{"compound": "MoGeSi", "space_group": "P4/nmm", "method": "r2SCAN", "V/N [Å³ per atom]": 15}
{"compound": "Al2ReW8Si6", "space_group": "I4mm", "system": "(001) face", "method": "RPBE", "H adsorption energy (RPBE) [eV]": -0.66}